According to r2SCAN+rVV10, the reaction Ge-Se + HBr → Ge-Br + H-Se of one molecule with one Ge-Se bond in vitreous GeSe2 (at one 2.44 Å bond picked for a low product, with the attacked Ge bonded to 2 Se, and the leaving Se to 2 Ge at an angle of 94° to the bond) (remark: not checked against measurements; a learned potential made the glass) has a relative energy ΔE of the reactant complex (free gas + empty glass = 0) of -0.10 eV.